Computed values

a free-standing (010) film of 6 cation layers cut from monoclinic (P21/c) HfO2, in-plane lattice relaxed, with areas as cut, bare / one-shot HSE06 on r2SCAN+rVV10 orbitals and geometries (remark: not checked against measurements; the k-mesh can miss a band edge) / electron affinity (from the bulk band edge, mean of both faces) 3.23 eV